First-principles data

A Zr atom (bonded to 6 O at 2.10 to 2.30 Å and 1 Cl at 2.42 Å; bonded to the added Cl; 1.7 Å into the orthorhombic Hf0.5Zr0.5O2 from the interface) at an O vacancy with added Cl (charge 0; spin moment 1 μB; 0.6 Å into the orthorhombic Hf0.5Zr0.5O2 from the interface) in a stack of (100)-oriented orthorhombic Hf0.5Zr0.5O2 on amorphous SiO2 was studied in r²SCAN ΔSCF on HSE06 geometries (remark: atoms' shifts narrowly missed their lab check; one small model of the interface; the alloy is an ordered stand-in; the mean of any spin-split line), where its core-level Zr 3d binding-energy shift (relative to the mean line inside the orthorhombic Hf0.5Zr0.5O2 without the defect) equals -1.75 eV.